Calculated properties

| Crystal | Space group | Case | Theory | Remark | Result |
|---|---|---|---|---|---|
| gas-phase reaction W(NEtMe)6 → W(NHMe)(NEtMe)5 + C2H4 | - | - | PBE0-D3(BJ) | not checked against measurements | ΔH_298K for the reaction 75.8 kJ/mol; molar reaction entropy Δ_rS_m at 298 K and 1 bar 185 J/(mol K) |
| monoclinic ZrO2 | P21/c | interstitial F, charge -1 | r2SCAN meta-GGA | - | Bader effective charge of an individual Zr atom at a distance of 3.6 Å from the defect center 2.64 e; Bader effective charge of an individual O atom at a distance of 4.1 Å from the defect center -1.36 e; Bader effective charge of an individual Zr atom at a distance of 4.5 Å from the defect center 2.65 e |